Q: What does DFT-HSE06 give for chalcopyrite AgInTe2?
A: The calculated minimum vertical band gap is 0.960 eV.
In the lab, it shows a smallest direct gap of 1.12 eV (300 K, absorption).